Calculated properties

[r²SCAN] double perovskite NaBa2IO6: mass per unit volume = 5.97 g/cm^3, E_compound − E_competing phases = -81 meV per atom, atomization energy per atom = 4.36 eV/atom
[r²SCAN] MgGaAlTe4 [#82]: mass per unit volume = 4.57 g/cm^3, E_compound − E_competing phases = 1 meV per atom, atomization energy per atom = 3.12 eV/atom
[r²SCAN] Ti3RhC2 [#194]: mass per unit volume = 6.32 g/cm^3, E_compound − E_competing phases = 50 meV per atom, atomization energy per atom = 6.67 eV/atom, total DOS at the Fermi energy = 0.31 per eV per atom
[r²SCAN] Li2Cd2O3 [#166]: mass per unit volume = 6.20 g/cm^3, E_compound − E_competing phases = 0 meV per atom, atomization energy per atom = 3.53 eV/atom
[optB86b-vdW] ScTiSe4 [#10]: mass per unit volume = 4.98 g/cm^3, E_compound − E_competing phases = 89 meV per atom, total DOS at the Fermi energy = 0.37 per eV per atom
[r²SCAN] Ba4CaCuSi8B4O28 [#42]: mass per unit volume = 3.75 g/cm^3, E_compound − E_competing phases = 8 meV per atom, atomization energy per atom = 6.37 eV/atom
[r²SCAN+rVV10] KGaH4P4O14 [#2]: mass per unit volume = 2.89 g/cm^3, E_compound − E_competing phases = -16 meV per atom, atomization energy per atom = 4.90 eV/atom
[r²SCAN] Ca2Ti3O8 [C2/m]: mass per unit volume = 3.65 g/cm^3, E_compound − E_competing phases = 9 meV per atom, atomization energy per atom = 6.56 eV/atom
[HSE] Cu3Ni4SnV16O48 [C2]: mass per unit volume = 3.63 g/cm^3, E_compound − E_competing phases = 25 meV per atom
[r²SCAN] EuPd2Al3 [#191]: mass per unit volume = 6.75 g/cm^3, E_compound − E_competing phases = -21 meV per atom, atomization energy per atom = 4.33 eV/atom, total DOS at the Fermi energy = 0.71 per eV per atom
[r²SCAN] Ba2Cu2ThTe5 [#12]: mass per unit volume = 6.53 g/cm^3, E_compound − E_competing phases = -18 meV per atom, atomization energy per atom = 4.25 eV/atom
[r²SCAN] Gd2WO6 [#15]: mass per unit volume = 8.32 g/cm^3, E_compound − E_competing phases = -39 meV per atom, atomization energy per atom = 6.92 eV/atom
[r²SCAN] Zr3C2 [#164]: mass per unit volume = 6.28 g/cm^3, atomization energy per atom = 7.31 eV/atom, total DOS at the Fermi energy = 0.378 per eV per atom
[r²SCAN+rVV10] Pb2TeO5 [#15]: mass per unit volume = 8.87 g/cm^3, E_compound − E_competing phases = -33 meV per atom, atomization energy per atom = 4.17 eV/atom [experiment: density = 8.806 g/cm³ (ottoite, calculated from X-ray cell)]
[B3LYP] LuIn7Ga24O48 [#8]: mass per unit volume = 5.79 g/cm^3, E_compound − E_competing phases = 94 meV per atom
[r²SCAN+rVV10] AgB26N27 [#8]: mass per unit volume = 2.53 g/cm^3, E_compound − E_competing phases = 121 meV per atom, atomization energy per atom = 6.73 eV/atom